Calculations on hexagonal BiFeV (P6_3/mmc) with DFT-HSE06 (remark: doubtful: the cell isn't fully relaxed) yield a ΔHf of 0.3 eV/atom.
Calculations on ZrPdSn (F-43m) (+1% biaxial strain in the (111) plane) with optB88-vdW yield a computed band gap Eg of 0.4 eV.
With DFT-HSE06, we obtain for rhombohedral GaInO3 (R3c) (+0.75% biaxial strain parallel to (0001)) a computed min. direct gap of 3.416 eV. Experimentally, unstrained GaInO3 (β-Ga2O3 type, C2/m) has a band gap of 3.3 eV (approximate).
Calculations on monoclinic Mg4S2SeTe (C2/m) with DFT-PBEsol yield a ΔHf of -1.2 eV/atom.
Calculations on tetragonal FeCrV4 (P4/mmm) (+1% biaxial strain parallel to (001)) with PET-OMAD-S (machine-learned potential) yield a lowest zone-center optical phonon frequency (negative if imaginary) of 110.1 cm⁻¹.
Calculations on cubic InLa7 (Fm-3m) with PET-MAD-S 1.6 (machine-learned potential) yield a volume of 34 Å3/atom.
Calculations on Na2Li2ZrO4 (C2/m) with DFT-PBEsol yield a Voigt–Reuss–Hill shear modulus of 43.84 GPa, a polycrystalline Young's modulus (Hill) of 109.1 GPa, a VRH Poisson's ratio of 0.245, a longitudinal sound speed in the polycrystalline material of 6.264 km s⁻¹ and a transverse sound velocity vt of the polycrystalline aggregate of 3.642 km s⁻¹.
With DFT-PBEsol, we obtain for orthorhombic PtTi3B4 (Pmmm) an elastic Debye temperature θD of 744.9 K.
With PBEsol+D3, we obtain for hexagonal boron tribromide (BBr3) (P6_3/m) (external pressure of 4 GPa) a lowest zone-center optical phonon frequency (negative if imaginary) of 55.75 cm⁻¹.
With DFT-r2SCAN, we obtain for cubic tungsten (W) (Im-3m) ([111] axis strained uniaxially by +1%) an e-ph resistivity at room temperature (I ∥ ab) of 5.056 micro-ohm cm, a phonon resistivity ρph parallel to c at room temperature of 5.149 micro-ohm cm, an electron-phonon interaction constant lambda of 0.256 and an electron MFP at room temperature of 19.32 nm. As measured, unstrained W (Im-3m) has a resistivity of 5.5 μΩ cm (293 K). As measured, unstrained W (bcc, Im-3m) has a resistivity of 5.49 μΩ cm (293 K) and an electron–phonon coupling constant of 0.25.
Calculations on rhombohedral MgSrBr2 (R-3m) with r²SCAN-L yield a volume of 47 Å3/atom.
With r²SCAN+SOC, we obtain for NaCaLuH6 (P-6) a computed band gap Eg of 3.6 eV.
Calculations on hexagonal GaFe3Si2 (P6/mmm) with DFT (LDA) yield a density of states within about 0.4 eV of the Fermi energy of 0.584 states/eV per atom and a maximum local spin moment of 1.450 Bohr magnetons.
With rVV10, we obtain for V2CP2 (C2/m) a ΔHf of -0.4 eV/atom.
Calculations on AgCu2Zn4 (I4/mmm) (on the lattice of MgCu2Zn4) with DFT-HSE06 yield a density of states within about 0.2 eV of the Fermi energy of 0.207 states/eV per atom.
Calculations on tetragonal Cu2LaMg2 (I4/mmm) (at the lattice parameters of Mg2LaPt2) with DFT-PBEsol yield a density of states within about 0.2 eV of the Fermi energy of 0.621 states/eV per atom, an orientationally averaged unscreened plasma frequency of 5.313 eV, a Drude ħω_p (ab-plane component) of 5.372 eV, a Drude plasma frequency for light polarized along c of 5.192 eV, a ρ0λ averaged over transport directions of 10.83 10⁻¹⁶ Ω m² and a basal-plane ρλ of 10.93 10⁻¹⁶ Ω m².
With rSCAN, we obtain for trigonal CuInS2 (P3m1) (at the lattice parameters of YCuS2) a computed band gap Eg of 0.5 eV. Measurements on unstrained CuInS2 (chalcopyrite) find a band gap of 1.5 eV (direct, rounded value).
With evGW@r²SCAN, we obtain for orthorhombic silicon carbide (SiC) (Pnnm) a computed min. direct gap of 2.746 eV. In the lab, SiC (cubic, F-43m) shows a smallest direct gap of 6.0 eV (300 K).
With DFT-HSE06, we obtain for orthorhombic ZnCsI3 (Cmc2_1) (external pressure of 3 GPa) a computed band gap Eg of 3.9 eV.
Calculations on trigonal W2TaMo2N5 (P3m1) with MACE-MPA-0 (machine-learned potential) yield a ΔHf of -0.5 eV/atom.
Calculations on cubic GaNiRhZr (F-43m) with DFT-PBEsol yield a ΔHf of -0.7 eV/atom.
Calculations on CrB-type vanadium monoboride with r²SCAN-L yield a computed band gap Eg of 0.0 eV. In the lab, VB (Cmcm) shows a band gap of 0 eV (metallic, no gap).
Calculations on gamma′-tetracobalt nitride ([111] axis strained uniaxially by +2%) with PET-OMat-S (machine-learned potential) yield an E(ε) − E(0) of 2.664 meV per atom and an applied uniaxial stress (σ > 0 for tension) of 4.185 GPa.
Calculations on Hf2CrN3 (Immm) (+1.5% biaxial strain in the (001) plane, other dimensions held) with DFT-r2SCAN yield a lowest zone-center optical phonon frequency (negative if imaginary) of 126.4 cm⁻¹.
With DFT-PBEsol, we obtain for Ta2AlB (P63/mmc) a lowest zone-center optical phonon frequency (negative if imaginary) of 64.64 cm⁻¹, an e-ph resistivity at room temperature (I ∥ ab) of 11.72 micro-ohm cm, a phonon resistivity ρph parallel to c at room temperature of 12.55 micro-ohm cm, an electron-phonon interaction constant lambda of 0.177 and an electron MFP at room temperature of 17.56 nm.
Calculations on rhombohedral HfY2MgO6 (R-3) with DFT-PBEsol yield an elastic modulus C13 of 37.29 GPa, an elastic modulus C33 of 122.8 GPa, an elastic modulus C44 of 47.39 GPa, a VRH Poisson's ratio of 0.243, a longitudinal sound speed in the polycrystalline material of 5.673 km s⁻¹ and a transverse sound velocity vt of the polycrystalline aggregate of 3.306 km s⁻¹.
With DFT (LDA), we obtain for CaTi2Au3 (P4/mmm) (remark: doubtful: it includes the strain energy of another functional's geometry) a ΔHf of -0.5 eV/atom.
Calculations on monoclinic MoWTaAg (Pm) with DFT-PBEsol yield a density of states within about 0.2 eV of the Fermi energy of 0.806 states/eV per atom, a ⟨vF⟩ of 3.434 10⁵ m/s, a Voigt–Reuss–Hill shear modulus of 56.44 GPa, a polycrystalline Young's modulus (Hill) of 155.7 GPa, an orientationally averaged unscreened plasma frequency of 4.615 eV and a ρ0λ averaged over transport directions of 10.18 10⁻¹⁶ Ω m².
Calculations on monoclinic MoTaTi6Ge4 (C2/m) with PET-OMat-S (machine-learned potential) yield a volume of 16 Å3/atom.
Calculations on hexagonal Ga2Ti6As (P-62m) with DFT (LDA) yield a density of states within about 0.2 eV of the Fermi energy of 0.840 states/eV per atom.
With MACE-MPA-0+D3(BJ) (machine-learned potential), we obtain for rhombohedral AlLuY2S6 (R3) a ΔHf of -1.9 eV/atom.
Calculations on tetragonal MoCs2F5 (P4/mmm) (+1.5% biaxial strain parallel to (001)) with DFT-HSE06 (remark: not the ground state) yield a maximum local spin moment of 1.969 Bohr magnetons, an E(ε) − E(0) of 1.124 meV per atom and a mean biaxial stress (tension positive) of 0.481 GPa.